Simulation summary

Compound, Space group, Case, Functional, Electron affinity [eV]
Sr2CaI6, -, 2D form, r2SCAN, 2.53
In3AsSSe2, Pmn21, "(100) surface, 6.2 Å thick", r²SCAN+D3(BJ)-ATM, 4.37
ordered Cs0.5Rb0.5SbS2, C2, "(100) surface, 7.9 Å thick", optPBE-vdW, 2.24
Pb3CdSSe3, Cm, "(010) surface, 8.4 Å film", PBEsol, 3.49
CrAlF6, R-3, "(11-20) surface, 7.4 Å thick", HSE06, 5.69
Fr2Se, -, "(110)-oriented slab, approximately 15 Å thick", TM, 1.89
Zn3S2Se, Cmc21, "(110) surface, 7.6 Å film", vdW-DF2, 4.14
ordered BaCd0.5Zn0.5OS, P3m1, "(11-20) surface, 8.2 Å thick", HISS, 1.60